r2SCAN run on CsCl-type LaZn finished: strongest Raman line efficiency = 0 ×10⁻⁹ per cm per sr, total Raman efficiency = 0 ×10⁻⁹ per cm per sr